GeCr2SiTe6 (R3), sheet, 2 layers by rVV10 → electron affinity (EA) 4.72 eV
antiperovskite Sr₃SnO (Pm-3m, No. 221), substitutional P on the Sn site, substitution level 1/7 by GGA-PBEsol → lattice parameter along the a axis 5.068 angstrom, average distance from the impurity site to the 12 nearest atoms 3.566 angstrom, relative change in volume per atom -1.414 %